First-principles data

r2SCAN predicts that Ni at the Σ13 (431)[-111] symmetric tilt grain boundary in fcc Cu (substituting for Cu 1.3 Å from the boundary plane, one solute atom per 0.98 nm²) (remark: this method missed its lab check) has an energy of the segregated solute minus that of the solute on a substitutional site in bulk Cu of 0.06 eV. r2SCAN predicts that Nb at the coincidence interface of Cu(111) with N-terminated WC-type TaN(0001) (substituting on the most open Cu site, one solute atom per 0.66 nm², matched at 4:3 surface cells, rotated by 30°, TaN strained by -0.6% and -0.6%) (remark: not checked against measurements; an idealized interface, with no sites tried inside the TaN; may depend strongly on the coverage; the two sides sheared, so it depends on the coverage) has an energy of the segregated solute minus that of the solute on a substitutional site in bulk Cu of 0.03 eV. r2SCAN predicts that As at the Cu(111)/β-Si₃N₄(0001) coincidence interface (one impurity atom per 0.50 nm², near-coincidence match of 9:1 surface cells, in-plane rotation 0°, misfit accommodated by straining Si₃N₄ -0.3% and -0.3%) (remark: not checked against measurements; an idealized interface, with no sites tried inside the Si3N4) has an impurity segregation energy from substitutional solution in bulk copper, energetically most favourable site (negative if bound) of -0.56 eV. r2SCAN predicts that Cl at the Cu(111)/α-Al₂O₃(0001) coincidence interface with O-terminated α-Al₂O₃ (solute on an Cu site, 2.2 Å from the interface, 0.72 nm²/solute, 13:4 matched surface cells, rotated 13.9°, Al₂O₃ strained by -4.2%/-4.2%) (remark: not checked against measurements; an idealized interface, with no sites tried inside the Al2O3; the host has moments that may be an artifact) has an energy of the segregated solute minus that of the solute on a substitutional site in bulk Cu of -0.45 eV.